DFT results

compound	space group	lab value	method	calculated smallest direct band-gap energy Eg,dir [eV]
zinc silicon phosphide	#115	ZnSiP2 (I-42d): smallest direct gap = 3.03 eV (80 K, thermoreflection)	HSE	1.45
Bi₃CrO₆	#11	-	r2SCAN+U	1.92